Calculated properties

* wurtzite gallium mononitride, complex formed by an As-on-N substitution and a vacancy on the N sublattice: DFT-HSE06 binding energy (positive if they attract) (Fermi level at the valence band's top) 0.06 eV, binding energy (positive if they attract) (Fermi level at mid-gap) 0.39 eV, binding energy (positive if they attract) (Fermi level at the conduction band's bottom) 1.23 eV, binding energy (positive if they attract) (between neutral defects) 0.82 eV
* argutite (germanium oxide), complex formed by a H interstitial and a H interstitial: DFT-HSE06 binding energy (positive if they attract) (H_i(+1) + H_i(+1) → H_i–H_i(+2)) -0.26 eV
* monoclinic HfO2 (space group P21/c), Si on Hf's site next to a vacancy of Hf: DFT-HSE06 (remark: the host may rearrange around Si_Hf–v_Hf(0); Si_Hf–v_Hf can rearrange into a lower defect; v_Hf(+1) can rearrange into a lower defect; the host may rearrange around v_Hf(+1); a lower state of v_Hf(+1) may be missing) binding energy (positive if they attract) (Fermi level at the host's own trapped hole's level) -0.21 eV
* alpha-quartz SiO2 (space group P3221), As on Si's site next to As on Si's site: DFT-HSE06 binding energy (positive if they attract) (Fermi level at the valence band's top) -1.12 eV
* wurtzite ZnO (space group P63mc), Sn on Zn's site next to Sn on Zn's site: DFT-r2SCAN binding energy (positive if they attract) (Sn_Zn(+1) + Sn_Zn(+1) → Sn_Zn–Sn_Zn(+2)) -0.08 eV
* A-lanthanum(III) oxide, complex formed by a Zr-on-La substitution and a vacancy on the La sublattice: DFT-HSE06 (remark: the host may rearrange around Zr_La–v_La(+1); the host may rearrange around v_La(0)) binding energy (positive if they attract) (Zr_La(+1) + v_La(0) → Zr_La–v_La(+1)) 0.64 eV
* bixbyite indium sesquioxide, complex formed by a Hf-on-In substitution and a Mg-on-In substitution: DFT-HSE06 binding energy (positive if they attract) (Hf_In(+1) + Mg_In(0) → Hf_In–Mg_In(+1)) 0.12 eV, binding energy (positive if they attract) (Hf_In(+1) + Mg_In(-1) → Hf_In–Mg_In(0)) 0.48 eV
* hafnium zirconate (space group Pc), complex formed by a Sr-on-Hf substitution and an Y-on-Zr substitution, alloy in an ordered configuration: DFT-HSE06 (remark: the host may rearrange around Sr_Hf–Y_Zr(0); the host may rearrange around Sr_Hf(+1)) binding energy (positive if they attract) (Sr_Hf(+1) + Y_Zr(-1) → Sr_Hf–Y_Zr(0)) 0.23 eV
* tungstenite (tungsten(IV) sulfide) (space group P6_3/mmc), complex formed by a N-on-S substitution and a vacancy on the S sublattice: DFT-HSE06 binding energy (positive if they attract) (N_S(0) + v_S(0) + h⁺ → N_S–v_S(+1)) 0.77 eV, binding energy (positive if they attract) (N_S(0) + v_S(0) → N_S–v_S(0)) 0.41 eV, binding energy (positive if they attract) (N_S(-1) + v_S(0) → N_S–v_S(-1)) 0.10 eV
* zinc-blende GaAs (space group F-43m), N on As's site next to S on As's site: DFT-HSE06 binding energy (positive if they attract) (N_As(0) + S_As(+1) → N_As–S_As(+1)) 0.00 eV
* 4H-carborundum, complex formed by a Ge-on-Si substitution and a P-on-Si substitution: DFT-r2SCAN binding energy (positive if they attract) (Ge_Si(0) + P_Si(+1) → Ge_Si–P_Si(+1)) 0.03 eV
* sinoite (disilicon dinitride oxide), complex formed by a C-on-N substitution and a vacancy on the N sublattice: DFT-HSE06 (remark: C_N–v_N(+1) can rearrange into a lower defect; C_N–v_N can rearrange into a lower defect; v_N can rearrange into a lower defect) binding energy (positive if they attract) (C_N(0) + v_N(+1) → C_N–v_N(+1)) 0.22 eV